Calculated properties

With LAK with a full core hole on r2SCAN geometries, we obtain for an O atom (neighbours Ga at 1.82 Å (which has 4 O), Zn at 1.98 Å (5 O), Zn at 2.03 Å (4 O), In at 2.24 Å (6 O); 2.3 Å from the defect) at an O vacancy (charge +2; the missing O was bonded to 2 Ga and 2 Zn; nearest metals Ga at 2.1 Å, Zn at 2.2 Å, Zn at 2.3 Å, Ga at 2.3 Å and In at 3.4 Å) in a-InGaZnO₄ cooled at a rate of 3 × 10¹² K/s (remark: such values missed their lab check; a learned potential made the glass) a shift of the onset of the O K-edge absorption (relative to the same atom without the defect) of -0.39 eV and a shift of the centroid of the O K-edge absorption (relative to the same atom without the defect) of -0.36 eV.

With LDA, we obtain for a 3-layer stack of BN in Ab Bc Ca stacking (stacking listed bottom to top, anions in uppercase) (remark: not checked against measurements; the LDA lacks long-range dispersion) an interlayer binding energy (per interface) of 10.30 meV/Å².

With ωB97M-V//ωB97X-D3(BJ), we obtain for gaseous Ir(Me-amd)(cod) (name: (1,5-cyclooctadiene)(N,N'-dimethylacetamidinato)iridium) a Ir 5d share of the orbital emptied by vertical ionization of 77 %, a Ir 6s share of the orbital emptied by vertical ionization of 9 %, a N 2p share of the orbital emptied by vertical ionization of 5 %, a C 2p share of the orbital emptied by vertical ionization of 4 % and a root-mean-square radius of the orbital emptied by vertical ionization of 1.4 Å.

With rev-vdW-DF2, we obtain for an ordered monolayer of the carboxylic acid C19H38O2 (R-COOH → RCOO* + H*, R = octadecyl, H* on a surface anion) on bare monoclinic HfO2(-111) (remark: not checked against measurements; a small difference, which magnifies errors) a reaction energy per added molecule (on going from 2.29 to 4.58 per nm², negative if favourable) of -3.1 eV.

Calculations on the gas-phase reaction CHCCHCHCHO → CHCCHCHCO + H with PBE0-D3(BJ) yield a reaction enthalpy at 298 K of 323.9 kJ/mol and a reaction entropy at 298 K and 1 bar of 122 J/(mol K).

Calculations on an ordered monolayer of the sulfonic acid C4H10O3S (R-SO3H → RSO3* + ½ H2, R = butyl) on clean Co(0001) (4.76 molecules per square nanometre, with 1 in the computational cell) with rev-vdW-DF2 (remark: this kind of calculation missed its lab check; such tilts were far too large) yield a tilt of the tails from the surface normal of 32 degrees.

With PBEsol, we obtain for the jump of one solute Ga atom into a neighboring Cu vacancy in Cu (space group Fm-3m) (2.53 Å jump with fractional vector 0, 0.5, 0.5) (remark: not checked against measurements) an energy barrier of 0.53 eV.

With harmonic transition-state theory on rev-vdW-DF2, we obtain for IrH* → Ir* + H* on the Si-terminated IrSi(011) surface (b < a < c setting) (remark: this method missed its lab check on barriers) a log10 of the forward rate constant in s⁻¹ (200 °C) of 5.2, a log10 of the forward rate constant in s⁻¹ (300 °C) of 6.6, a log10 of the forward rate constant in s⁻¹ (400 °C) of 7.5 and a log10 of the backward rate constant in s⁻¹ (300 °C, per site at unit coverages) of 8.7.